Crystal & Symmetry & Functional & Result \\
\hline
RbAu2Pb2 & C2/m & DFT (r2SCAN) & Fermi-level DOS projected onto Au 5d orbitals (per eV per Au atom) 0.074; Fermi-level DOS projected onto Pb 6s orbitals (per eV per Pb atom) 0.021; Fermi-level DOS projected onto Pb 6p orbitals (per eV per Pb atom) 0.57 \\
CeTl$_2$Br$_2$Cl$_4$ & No. 12 & hybrid DFT (HSE06) & calculated E$_g$ (direct) 2.57 eV; bandgap calculated with spin–orbit coupling (SOC) 2.38 eV; calculated spin-orbit-corrected direct band-gap energy 2.41 eV \\
Pd$_2$LaSb$_2$ & No. 139 & DFT (r2SCAN) & minimum Pd–Sb interatomic distance 2.65 Å; minimum La–Sb interatomic distance 3.52 Å \\
Ba2MgAg4Sn3 & P-4m2 & DFT (r2SCAN) & volume-normalized absorption cross section of a small nanosphere in water (400–700 nm) 24 μm²/μm³; volume-normalized absorption cross section of a small nanosphere in water (700–1350 nm) 6.8 μm²/μm³ \\